First-principles data

formula; space group; functional; remark; result
Zr₆ZnP₂; P6̄2m, No. 189; r2SCAN; -; density of states within about 0.2 eV of the Fermi level 0.727 states/eV per atom
HfTaW4C4; P2/m; rVV10; doubtful: it includes the strain energy of another functional's geometry; energy of formation -0.24 eV/atom